Simulation summary

| compound | case | theory | remark | ΔE relative to on-surface O [eV] |
|---|---|---|---|---|
| subsurface interstitial O under the Pt(111) surface | the most weakly bound atom of an adsorbed layer of 14.8 O atoms/nm² (7 per cell), with the others left on the surface, most stable site 2.15 to 4.3 Å deep | RPBE on rescaled rev-vdW-DF2 geometries | the same calculation in rev-vdW-DF2 missed its lab check on pure metals; metastable, as a structure with a displaced host atom lies lower; reference state: metastable, as a structure with a displaced host atom lies over 1 eV lower | 0.21 |
| O absorbed interstitially below the stepped Rh(211) surface | adsorbate density 5.6 O nm⁻² (4/cell), lowest-energy position of the weakest-bound atom for depths from 2.15 to 4.3 Å, remaining adsorbates on the surface | BEEF-vdW on rescaled rev-vdW-DF2 geometries | the same calculation in rev-vdW-DF2 missed its lab check on pure metals | 2.66 |